{"compound": "orthorhombic ordered Si0.5Ge0.25Sn0.25", "space_group": "Pmm2, no. 25", "system": "Mn_Si defect (next to 2 Ge and 2 Si), 1 in every 16 substituted", "method": "LDA", "remark": "doubtful: the moment doesn't fit the electron count, so bands are partly filled on this k-mesh", "total spin moment ms of the cell [μ_B]": 3.269, "largest local magnetic moment (spin contribution) [μ_B]": 3.651}
{"compound": "beta-Si3N4", "space_group": "P63/m", "system": "Al substituting for Si, 1 in 12", "method": "r2SCAN+rVV10", "remark": "doubtful: the moment doesn't fit the electron count, so bands are partly filled on this k-mesh", "total spin moment ms of the cell [μ_B]": 0.777, "largest local magnetic moment (spin contribution) [μ_B]": 0.157}
{"compound": "trigonal Cd6SSe2Te3", "space_group": "P3m1, no. 156", "system": "neutral Va_Cd defect (site 2 of 6), 36 atoms per supercell", "method": "PBEsol", "remark": "doubtful", "total spin moment ms of the cell [μ_B]": 0.352, "largest local magnetic moment (spin contribution) [μ_B]": 0.023}
{"compound": "ScSi2TaO8", "space_group": "I-4m2", "system": "Sb substituting for Si (site 1 of 2), 1 in 6", "method": "LDA", "remark": "doubtful", "total spin moment ms of the cell [μ_B]": 0.000, "largest local magnetic moment (spin contribution) [μ_B]": 0.000}
{"compound": "rutile nickel fluoride", "space_group": "P42/mnm, no. 136", "system": "neutral F_i defect, 24 atoms per supercell", "method": "PBEsol", "total spin moment ms of the cell [μ_B]": 1, "largest local magnetic moment (spin contribution) [μ_B]": 1.769}
{"compound": "trigonal ordered CdS0.5Se0.5", "space_group": "P3m1, no. 156", "system": "Bi_Se defect, 1 in every 9 substituted", "method": "HSE06", "remark": "doubtful", "total spin moment ms of the cell [μ_B]": 1}
{"compound": "rhombohedral ordered Ga0.5Al0.5N", "space_group": "R3m, no. 160", "system": "Sn_Ga defect (site 2 of 4), dopant: Sn, 25%", "method": "rev-vdW-DF2", "remark": "doubtful: the moment doesn't fit the electron count, so bands are partly filled on this k-mesh", "total spin moment ms of the cell [μ_B]": 0.531, "largest local magnetic moment (spin contribution) [μ_B]": 0.128}
{"compound": "trigonal ordered GaTe0.125Se0.875", "space_group": "P3m1, no. 156", "system": "neutral Va_Ga defect (site 1 of 8), 48 atoms per supercell", "method": "r2SCAN+D3(BJ)", "remark": "doubtful", "total spin moment ms of the cell [μ_B]": 0.242, "largest local magnetic moment (spin contribution) [μ_B]": 0.015}
{"compound": "ordered BiSbSe1.5Te1.5", "system": "I_Te defect (site 2 of 3) in a sheet, 1 in every 6 substituted", "method": "PBEsol", "remark": "doubtful", "total spin moment ms of the cell [μ_B]": 0.258, "largest local magnetic moment (spin contribution) [μ_B]": 0.014}
{"compound": "monoclinic K3TaNb2O9", "space_group": "Cm, no. 8", "system": "N_O defect (site 6 of 6), dopant: N, 5.56%", "method": "SCAN", "total spin moment ms of the cell [μ_B]": 1, "largest local magnetic moment (spin contribution) [μ_B]": 0.547}
{"compound": "wulfenite (lead molybdate)", "space_group": "I41/a, no. 88", "system": "Nb_Mo defect, 1 in every 4 substituted", "method": "AM05", "remark": "doubtful", "total spin moment ms of the cell [μ_B]": 0.001, "largest local magnetic moment (spin contribution) [μ_B]": 0.000}
{"compound": "tetragonal Ga2AlN3", "space_group": "I-4m2, no. 119", "system": "Mg_Al defect, 1 in every 5 substituted", "method": "LDA", "remark": "doubtful", "total spin moment ms of the cell [μ_B]": 0.000, "largest local magnetic moment (spin contribution) [μ_B]": 0.000}
{"compound": "Ca2Mg4AsN3", "space_group": "P1", "system": "La substituting for Ca (5-fold site), 1 in 6", "method": "RPBE", "total spin moment ms of the cell [μ_B]": 0.926, "largest local magnetic moment (spin contribution) [μ_B]": 0.174}
{"compound": "tetragonal Cs2RbTaO8", "space_group": "I-42m, no. 121", "system": "As_O defect (7-fold site), 1 in every 16 substituted", "method": "LDA", "total spin moment ms of the cell [μ_B]": 1}
{"compound": "Bi2Sb2S3Te3", "system": "Pb substituting for Sb (site 1 of 2) in a sheet, 1 in 4", "method": "r2SCAN", "remark": "doubtful: the moment doesn't fit the electron count, so bands are partly filled on this k-mesh", "total spin moment ms of the cell [μ_B]": 0.517, "largest local magnetic moment (spin contribution) [μ_B]": 0.072}
{"compound": "hexagonal Mn3Ni3AsP2", "space_group": "P-6, no. 174", "system": "Al_Ni defect, 1 in every 9 substituted", "method": "PBE", "remark": "not the ground state; doubtful", "total spin moment ms of the cell [μ_B]": 19.95}
{"compound": "orthorhombic ordered Ga0.75Al0.25P0.5As0.5", "space_group": "Pmm2, no. 25", "system": "Cd_Ga defect (site 1 of 3), dopant: Cd, 8.33%", "method": "PBE", "remark": "doubtful", "total spin moment ms of the cell [μ_B]": 0.206, "largest local magnetic moment (spin contribution) [μ_B]": 0.020}
{"compound": "KCl", "space_group": "Immm", "system": "neutral Cl vacancy, under -1% of biaxial strain in the (110) plane, 32-atom cell", "method": "PBE", "total spin moment ms of the cell [μ_B]": 1, "largest local magnetic moment (spin contribution) [μ_B]": 0.204}
{"compound": "KNaLi2Se2", "space_group": "P4mm", "system": "P substituting for Se (site 1 of 2), under +1% of biaxial strain in the (001) plane, 6.25% P", "method": "RPBE+D3", "total spin moment ms of the cell [μ_B]": 1, "largest local magnetic moment (spin contribution) [μ_B]": 0.235}
{"compound": "trigonal CdHg2S3", "space_group": "P3m1, no. 156", "system": "Cu_Cd defect, 1 in every 4 substituted", "method": "HSE06", "remark": "doubtful", "total spin moment ms of the cell [μ_B]": 0.000, "largest local magnetic moment (spin contribution) [μ_B]": 0.000}
{"compound": "trigonal ordered W0.5Mo0.5SeTe", "space_group": "P3m1, no. 156", "system": "Bi_Te defect (next to 3 W), 1 in every 8 substituted", "method": "PBE+D3(BJ)", "remark": "doubtful", "total spin moment ms of the cell [μ_B]": 0.252, "largest local magnetic moment (spin contribution) [μ_B]": 0.023}
{"compound": "trigonal ordered In0.75Ga0.25P", "space_group": "P3m1, no. 156", "system": "neutral Va_P defect (site 3 of 8), 48 atoms per supercell", "method": "SCAN", "remark": "doubtful: the moment doesn't fit the electron count, so bands are partly filled on this k-mesh", "total spin moment ms of the cell [μ_B]": 0.778, "largest local magnetic moment (spin contribution) [μ_B]": 0.105}
{"compound": "tetragonal ordered Cd0.5Mg0.25Zn0.25Te", "space_group": "I-4, no. 82", "system": "Au_Cd defect (site 2 of 2), 1 in every 8 substituted", "method": "rev-vdW-DF2", "remark": "doubtful", "total spin moment ms of the cell [μ_B]": 0.178, "largest local magnetic moment (spin contribution) [μ_B]": 0.028}
{"compound": "monoclinic CaCdBi4O12", "space_group": "Pm, no. 6", "system": "neutral Va_Bi defect (site 1 of 2), 36 atoms per supercell", "method": "WC", "total spin moment ms of the cell [μ_B]": 5, "largest local magnetic moment (spin contribution) [μ_B]": 0.652}
{"compound": "hexagonal ordered InGa0.5Al0.5O3", "space_group": "P-6m2, no. 187", "system": "Pb_In defect, 1 in every 6 substituted", "method": "r2SCAN", "total spin moment ms of the cell [μ_B]": 0.960, "largest local magnetic moment (spin contribution) [μ_B]": 0.252}
{"compound": "GaSBr", "system": "As substituting for S in a sheet, 12.5% As", "method": "PBEsol+D3(BJ)", "remark": "doubtful", "total spin moment ms of the cell [μ_B]": 0.000, "largest local magnetic moment (spin contribution) [μ_B]": 0.000}
{"compound": "antiperovskite Sr3PbO", "system": "neutral Va_Pb defect, 40 atoms per supercell", "method": "PBEsol", "remark": "doubtful: the moment doesn't fit the electron count, so bands are partly filled on this k-mesh", "total spin moment ms of the cell [μ_B]": 1.498, "largest local magnetic moment (spin contribution) [μ_B]": 0.016}
{"compound": "GeSiN2O", "space_group": "P1", "system": "neutral N vacancy (next to 2 Ge and 1 Si), 30-atom cell", "method": "r2SCAN", "total spin moment ms of the cell [μ_B]": 0.999, "largest local magnetic moment (spin contribution) [μ_B]": 0.296}
{"compound": "Ba2CaWO6", "space_group": "I4/m", "system": "K substituting for Ba, 1 in 6", "method": "PW91", "total spin moment ms of the cell [μ_B]": 0.968, "largest local magnetic moment (spin contribution) [μ_B]": 0.096}
{"compound": "SiSe2", "space_group": "C2/c", "system": "Cl substituting for Se, 1 in 24", "method": "PBE+D3(BJ)", "remark": "doubtful", "total spin moment ms of the cell [μ_B]": 0.327, "largest local magnetic moment (spin contribution) [μ_B]": 0.036}
{"compound": "tetragonal ordered MgSn0.5Si0.5N2", "space_group": "I-4, no. 82", "system": "C_N defect, 1 in every 16 substituted", "method": "PBE", "total spin moment ms of the cell [μ_B]": 0.999, "largest local magnetic moment (spin contribution) [μ_B]": 0.336}
{"compound": "Na7Al3O8", "space_group": "P-1", "system": "neutral Al vacancy (site 3 of 3), 36-atom cell", "method": "LDA", "total spin moment ms of the cell [μ_B]": 3, "largest local magnetic moment (spin contribution) [μ_B]": 0.679}